r2SCAN run on Ru (P63/mmc), P on Ru's site, 96-site supercell finished: intermediate eigenvalue of the elastic dipole tensor = -2.8 eV, maximum principal value of the elastic dipole Pij = -2.5 eV